When gaseous Ta(CH2)(CH3)2Cl2 is calculated with ωB97X-D3(BJ), the dipole moment is 0.53 D.
We ran r2SCAN meta-GGA on Si-site Ti at a perfect (undissociated) screw dislocation in cubic elemental silicon (Si) (Fd-3m) (Burgers vector 1/2⟨110⟩, line along ⟨110⟩, core structure: glide set, reconstructed with a double period, one defect per 15.4 Å of line) (remark: this method missed its lab check) and found that its binding energy to the dislocation (positive if they attract, charge 0) is 1.32 eV and its binding energy to the dislocation (positive if they attract, charge -1) is 1.54 eV.
When the reaction Co(tmeda)Cl2* → Co(CH3N(CH3)CH2CHN(CH3)CH3)Cl2* + H* on Si-terminated CoSi2(111) precovered with 6.1 I per nm² (1.49 nm² cell, tmeda: tetramethylethylenediamine) is calculated with harmonic transition-state theory on r2SCAN+rVV10//rev-vdW-DF2 (remark: the same calculation in rev-vdW-DF2 missed its lab check on clean surfaces' barriers; the barrier may be too high, as the path starts above the reactants' lowest state; the layer rearranges into a higher form than its reference, and a lower one may exist; the search may have missed a lower arrangement of the layer; may be too fast, as any rise to the separated fragments isn't counted), the log10 of the reaction probability per collision from the gas (300 °C, if the layer doesn't block it) is -24.2.
We ran HISS on Sb on Cd's site in zinc-blende CdTe (F-43m) (net spin 0 μB at charge +1 and 1 μB at charge 0) (remark: such values missed their lab check) and found that its relaxation energy (charge +1, from the geometry of charge 0) is 0.81 eV.
We ran r2SCAN meta-GGA on an In atom (bonded to 6 O; 2.93 Å from the defect) at an O vacancy holding two H (charge +2; as one H on metal and a hydroxyl; the missing O was bonded to 1 In and 2 Zn; nearest metals Zn at 1.7 Å, In at 2.1 Å, Zn at 2.5 Å, In at 3.4 Å and In at 3.5 Å) in amorphous In-Zn oxide (In:Zn = 2:1) (remark: such values missed their lab check, which had only other elements; a learned potential made the glass) and found that its quadrupole coupling C_Q of ¹¹⁵In is -213 MHz and its field-gradient asymmetry η is 0.19.
We ran rev-vdW-DF2//r2SCAN+rVV10 on Cl2 on the bare (10-10) surface of wurtzite ZnO (coverage 0.75 per nm², reacted: split into 2 × Cl (on Zn), 1 Cl-Cl bond opened) (remark: not checked against measurements; other products may be lower) and found that its reactive adsorption energy from the gas (negative if exothermic) is -1.31 eV.
When an O atom (neighbours Ga at 1.87 Å (which has 4 O), Ga at 1.94 Å (6 O), Zn at 1.95 Å (4 O), Zn at 2.39 Å (5 O)) in amorphous In-Ga-Zn-O (In:Ga:Zn = 1:4:1) (defect-free, quenched sample 8, 1 eV broadening, energy scale calibrated to ZnO's measured peak) is calculated with r2SCAN with half a core hole (remark: such values missed their lab check; a learned potential made the glass), the onset of the O K-edge absorption (where the cross-section reaches 0.25 Mb) is 532.69 eV, the centroid of the O K-edge absorption (over 528 to 548 eV) is 539.22 eV, the peak energy of the O K-edge absorption (1st of 3 peaks) is 535.0 eV, the peak energy of the O K-edge absorption (2nd of 3 peaks) is 537.7 eV and the peak energy of the O K-edge absorption (3rd of 3 peaks) is 539.4 eV.
When the reaction Y(SCH3)3* + 3 H* (on O) → Y vacancy holding 3 H + Y(SCH3)3(g) at a top Y atom (originally bonded to 5 O) on clean Y2O3(111), bixbyite (D5_3) structure (1.94 nm² cell) is calculated with r2SCAN+rVV10 (remark: not checked against measurements; a state may be metastable), the desorption energy of the etch product is 7.26 eV.
We ran DFT (PBEsol) on a single Cu adatom on the uncovered anatase TiO2(101) surface (remark: the same calculation in r2SCAN+rVV10 missed its lab check on metal adatoms) and found that its adsorption energy from the free atom (negative if bound) is -2.548 eV.
We ran HSE06 on r2SCAN geometries on an O atom (bonded to 4 In at 2.11 to 2.31 Å) in indium gallium oxide (amorphous, 3 In per 1 Ga) (defect-free, quenched sample 5) (remark: such values missed their lab check; a learned potential made the glass) and found that its quadrupole coupling C_Q of ¹⁷O is -2.38 MHz.
When a Ga atom (neighbours O at 1.84, 1.87, 1.88 and 1.90 Å; nearest metal Ga at 2.96 Å) in amorphous In-Ga-Zn-O (In:Ga:Zn = 2:3:1) (defect-free, quenched sample 4) is calculated with HSE06 ΔSCF on r2SCAN geometries (remark: not checked against measurements; a learned potential made the glass), the core-level Ga 2p binding-energy shift (relative to its element's mean in the defect-free film) is 0.37 eV.
When the recoil ejection of O from the surface of fluorinated m-HfO2(-111) (18.3 F/nm²) (kick along the outward normal to the O atom, which has 4 O-Hf bonds to the surface and lies 2.94 Å below the highest atom, 1.31 nm² cell at 0 K, one trajectory after a recoil of 18.95 eV) is calculated with r2SCAN molecular dynamics, the kinetic energy of the O along the normal (at 48.35 fs) is 0.90 eV, the kinetic energy of the O along the normal (at 66.13 fs) is 0.49 eV, the kinetic energy of the O along the normal (at 89.08 fs) is 0.34 eV, the kinetic energy of the O along the normal (at 115.1 fs) is 0.30 eV and the kinetic energy of the O along the normal (at 142.24 fs) is 0.28 eV.
When (V_N + H) near the interface of polar-oriented Al0.25Ga0.75N with overlying Si3N4 (1.4 Å into the amorphous Si3N4 from interface 2, the N face, (000-1), of Al0.25Ga0.75N against Si3N4) is calculated with HSE06 hybrid DFT (remark: one site in one model; the passivant doesn't stay bonded at the defect; its depth differs with its charge; not checked against measurements), the passivation reaction energy (negative if exothermic) exchanging atoms with H2 molecules (Fermi level at mid-gap of Al0.25Ga0.75N) is -1.80 eV.
When the reaction Al(CH3CN)2* + 3 F* → Al vacancy + AlF3(CH3CN)2(g) at a top Al atom (originally bonded to 6 F) on α-AlF3(01-12) at its sixfold site (1.92 nm² cell) is calculated with RPBE//r2SCAN+rVV10 (remark: not checked against measurements; a state may be metastable), the desorption energy of the etch product is 2.42 eV.
We ran rev-vdW-DF2 on the band of the bend of OH bonded to two Al (the 3rd highest in wavenumber of 3 such; 4 modes per cell) at the reacting site after the step O-H* + (O)2HfCl2* → (O)3HfCl* + HCl (earlier: HfCl4 binds at O-H and loses Cl as HCl, then the grafted group loses Cl as HCl to another O-H) on hydroxylated α-Al2O3(0001) (15.3 bridging OH/nm²) (1.4 nm² cell) (remark: not checked against measurements; the product may have lower forms; less sure, as it couples to atoms that were held) and found that its infrared intensity (per cell, field normal to the surface) is 49 km/mol.
When a cadmium substitutional on zirconium in baddeleyite (zirconium oxide) (net spin 2 μB at charge +2 and 1 μB at charge +1) is calculated with r2SCAN meta-GGA (remark: the same atoms are lower as another defect; one charge would lose its carrier to a band; depends on the cell's size; such energies were too low in their lab check), the vertical emission energy if radiative (electron capture at charge +2) is 3.98 eV.
We ran r2SCAN meta-GGA on a substrate-free layer, 1.28 nm thick, parallel to the (0001) plane of hexagonal tungsten monocarbide (WC) (P-6m2) (9 atomic layers, both faces W-terminated, with 6.8 H atoms/nm² adsorbed in an ordered layer on the top face, 300 K, current along [1-100]) (remark: not checked against measurements) and found that its ballistic conductance per width (Fermi level shifted by -0.2 eV) is 6.33 G₀/nm, its ballistic conductance per width (Fermi level shifted by -0.1 eV) is 6.30 G₀/nm, its ballistic conductance per width (Fermi level shifted by +0.1 eV) is 6.52 G₀/nm and its ballistic conductance per width (Fermi level shifted by +0.2 eV) is 6.46 G₀/nm.
When Si–H bond cleavage in the silicon cluster model SiH(SiH3)F-H by OH⁻ in aqueous solution (3 further explicit waters, etchant at 1 mol/L, associative path) is calculated with ωB97M-V/SMD//B3LYP-D4 (remark: this method missed its lab check; another path, with a much lower barrier, may be taken instead; rough, as its top isn't a saddle), the gas-phase electronic part of the Gibbs energy barrier at 25 °C is 55.0 kJ/mol, the continuum solvation part of the Gibbs energy barrier at 25 °C is 11.9 kJ/mol, the zero-point part of the Gibbs energy barrier at 25 °C is -19.9 kJ/mol, the thermal enthalpy part of the Gibbs energy barrier at 25 °C is 1.0 kJ/mol and the entropic (-TΔS) part of the Gibbs energy barrier at 25 °C is -5.8 kJ/mol.
When an ordered monolayer of the carboxylic acid C13H26O2 (R-COOH → RCOO* + H*, R = dodecyl, H* on a surface anion) on rutile GeO2, clean (110) surface is calculated with BEEF-vdW on rev-vdW-DF2 geometries (remark: this kind of calculation missed its lab check; sensitive to the slab's thickness; at one density or more, protons moved, so the layer isn't quite the equation's product), the packing density with the lowest energy per molecule (out of 2.8, 3.74 and 4.2) is 3.74 molecules/nm².
We ran rev-vdW-DF2//r2SCAN+rVV10 on the reaction Zr* + 4 F* + 2 SiI4(g) → ZrF2I2(g) + 2 SiFI3(g) at the added Zr atom (originally bonded to 6 F) on β-ZrF4(100) with one extra ZrF4 unit (1.54 nm² cell) (remark: r2SCAN+rVV10 missed its lab check on which materials etch) and found that its overall reaction energy per atom removed is 1.05 eV.
We ran rev-vdW-DF2 with spin-orbit coupling on a parallel bilayer of GaSe-type AlSe on SnS2 in AbC AbbA stacking (sites lettered from the bottom, anions in capitals, strained to a common lattice) (remark: not checked against measurements) and found that its valence band maximum relative to the vacuum above (at 0.31 of the way from Γ to K) is -5.981 eV, its share of the valence band maximum on layer 1 from the bottom is 10 %, its share of the valence band maximum on layer 2 from the bottom is 90 %, its conduction band minimum relative to the vacuum above (at M) is -5.347 eV, its share of the conduction band minimum on layer 1 from the bottom is 97 % and its share of the conduction band minimum on layer 2 from the bottom is 3 %.
We ran HSE06 on r2SCAN geometries on an added Ru atom in a-SnO2 (charge +4, mean over cells) (remark: not checked against measurements; a learned potential made the glass; charge or spin leaves the guest in some cells; an electronic state is unsure; a saddle is unconfirmed; a lower path may be missing) and found that its barrier to migrate 10 Å from its lowest site is 8.23 eV.
When an O atom (bonded to 3 In at 2.07 to 2.16 Å) in amorphous In-Ga-Zn-O (In:Ga:Zn = 3:1:1) (defect-free, quenched sample 8) is calculated with r2SCAN meta-GGA (remark: such values missed their lab check; a learned potential made the glass), the quadrupole coupling C_Q of ¹⁷O is 3.72 MHz and the field-gradient asymmetry η is 0.45.
We ran r2SCAN+rVV10//rev-vdW-DF2 on the ring opening of adsorbed cyclo[CH(CH3)CH2N(CH3)2SiHO] to SiHN(CH2CH(CH3)(O))(CH3)2* on Ni(111) (remark: not checked against measurements) and found that its reaction energy (each species adsorbed separately) is 0.63 eV.
We ran r2SCAN+rVV10 on zinc blende ZnS with Mg on 8.33% of the cation sites (stress-free, one quasi-random Zn44Mg4S48 cell) (remark: not checked against measurements) and found that its lattice constant a is 5.392 Å.
We ran ωB97X-D3(BJ) on the metathesis reaction Ta(CH3)3Cl2(g) + SiH3N(CH3)2(g) → Ta(N(CH3)2)(CH3)2Cl2(g) + SiH3CH3(g) and found that its activation entropy at 298 K and 1 bar (from separated reactants, singlet path) is -240.9 J/(mol K) and its zero-point contribution to the activation enthalpy (from separated reactants, singlet path) is 20.6 kJ/mol.
When (111) cleavage through a layer of substitutional Fe on Rh sites in cubic metallic rhodium (Rh) (Fm-3m) (4.0 Fe per nm² or 1 per 4 primitive cells of the plane, neutral cell, cut between atomic planes 2.19 Å apart) is calculated with RPBE on rescaled r2SCAN geometries (remark: not checked against measurements), the change in the rigid work of separation per Fe atom (from the pure crystal's) is 0.07 eV, the peak traction (in rigid separation, estimated at r2SCAN's peak opening) is 29.2 GPa and the relative change in the peak traction (from the pure crystal's, estimated at r2SCAN's peak opening) is -2.0 %.
When randomly distributed Si_Zr substitutional defects in cubic zirconium mononitride (ZrN) (Fm-3m) (5.8 per 100 lattice sites, or 12% of the Zr sites) is calculated with r2SCAN on PBEsol geometries, the rough share of the projected density of states at the Fermi level (on Zr) is 80 %, the rough share of the projected density of states at the Fermi level (on N) is 17 % and the rough share of the projected density of states at the Fermi level (on Si) is 3 %.
We ran r2SCAN+rVV10//rev-vdW-DF2 on the surface reaction AlH(CH3)2Cl* + NiCl* ⟶ AlH(CH3)Cl* + Ni(CH3)Cl* on the Al-terminated NiAl(100) slab (remark: this method puts whole depositions too far uphill; a bond is so stretched that an adsorbate may be little more than its pieces) and found that its reaction energy (each species adsorbed separately) is -0.57 eV.
We ran r2SCAN+rVV10 on Ca:HfO2 in the antipolar Pbca phase, 6.25 cation% Ca, with compensating V_O on 3.12% of O sites (clamped to the polar phase's (111) plane at 0% biaxial strain, in its own lowest orientation, one quasi-random Hf30Ca2O62 cell) (remark: not checked against measurements) and found that its energy relative to the polar Pca21 film is -20.0 meV per formula unit.
We ran RPBE//rev-vdW-DF2 on MoCl5* → MoCl4* + Cl* on I-precovered, Si-terminated tetragonal MoSi2(112) (5.6 I/nm²) (1.24 nm² cell) (remark: the surface itself rearranges; the layer rearranges into a higher form than its reference, and a lower one may exist; the search may have missed a lower arrangement of the layer; any barrier to entering the layer is left out; the top lies below the separated reactants or products) and found that its energy of the transition state relative to the gas-phase reactant is 0.82 eV.
We ran r2SCAN + T-matrix on a lanthanum substitutional on tin in cassiterite (stannic oxide) (charge -1) (remark: not checked against measurements; the defect's scattering is probably a little low; a charged defect's resonance can depend on the cell's size) and found that its lowest resonant phonon-scattering frequency (sharp or broad, from the scattering phase shifts) is 1.1 THz.